Computed values

Task: estimate the DFT-HSE06 result for In3GaAl6As6Sb4 (C2).
Answer: mixing energy relative to Ga₂Al₃As₃Sb₂ and In₂Al₃As₃Sb₂ in the I4̄m2 structure 0.624 meV per atom